Q: What does rVV10 give for MoSi$_2$ (moly disilicide) (space group Pnma)?
A: The near-Fermi-level density of states (DOS, window half-width ≈ 0.4 eV) is 0.113 states/eV per atom.

Q: What does r2SCAN meta-GGA give for the $\mathrm{Mn_{Nb}}$ defect in NbS (niobium(II) sulfide) (space group P$\bar{3}$m1) (1 in 18)?
A: The near-Fermi-level density of states (DOS, window half-width ≈ 0.4 eV) is 0.549 states/eV per atom, the spin polarization near the Fermi level is -2.15 %, the total spin moment per cell is 3.999 μ_B and the maximum atom-resolved spin moment is 3.839 μ_B.